{"formula": "C4H9CdCl3N2O", "sg": "#14", "xc": "HSE06", "computed E_g^dir [eV]": 5.56, "computed band gap with SOC [eV]": 5.43}
{"formula": "SnCs2As2S6", "sg": "#164", "case": "119Sn Mössbauer parameters", "xc": "r2SCAN+rVV10", "Sn isomer shift δ (vs. CaSnO3 or SnO2) [mm/s]": 1.26, "tin quadrupole splitting Δ [mm/s]": 0.13, "electric field gradient (EFG) V_zz at tin nuclei [×10²¹ V/m²]": -1.62, "EFG asymmetry parameter η at the Sn site": 0.00}
{"formula": "Ca2AlCrO5", "sg": "Ima2", "xc": "HSE06", "computed E_gap [eV]": 4.0}
{"formula": "BaGaIrO6", "sg": "P312", "xc": "r2SCAN", "largest on-site spin moment (sphere-integrated) [μ_B]": 0.64}
{"formula": "MoTaLa2N5", "sg": "#4", "xc": "r2SCAN", "DOS at E_F [per eV per atom]": 0.11}
{"formula": "HfRhAu", "sg": "P4/nmm", "xc": "r2SCAN", "mean Hf Bader volume [Å^3]": 12.7, "mean Rh Bader volume [Å^3]": 18.8, "mean Au Bader volume [Å^3]": 20.5}
{"formula": "Ga2ZnLa3", "sg": "#123", "xc": "r2SCAN", "real part of the dielectric function at 633 nm": -1.6, "dielectric loss factor ε″ at 633 nm wavelength": 22}
{"formula": "C5H3Br2N", "sg": "#62", "xc": "r2SCAN + spin-orbit coupling", "SOC-induced valence-band spin splitting [meV]": 0.00, "valence-band linear Rashba/Dresselhaus spin-splitting coefficient [eV Å]": 0.00, "conduction-electron spin splitting [meV]": 0.00, "coefficient α of the linear-in-k spin splitting in the conduction band [eV Å]": 0.00}
{"formula": "TiAl", "sg": "Cmcm", "xc": "r2SCAN", "partial DOS of Ti 3d states at E_F per eV and Ti atom": 1.17, "partial DOS of Al 3p states at E_F per eV and Al atom": 0.17}
{"formula": "SnPdIrSc", "sg": "#216", "case": "193Ir Mössbauer parameters", "xc": "r2SCAN", "Ir isomer shift relative to Ir metal [mm/s]": 0.19, "iridium quadrupole splitting Δ [mm/s]": 0.00}
{"formula": "CaGeP", "sg": "#129", "xc": "r2SCAN", "electron occupation of the 4s subshell per germanium atom": 1.6, "Ge 4s-band center vs. E_F (occupied states) [eV]": -8.35, "electron occupation of the 4p subshell per germanium atom": 2.6, "electron occupation of the 3p subshell per phosphorus atom": 4.4, "P 3p-band center vs. E_F (occupied states) [eV]": -2.44}
{"formula": "K2TcI2Br4", "sg": "C2/m", "xc": "r2SCAN+rVV10", "magnetic moment per atom [μB/atom]": 0.0}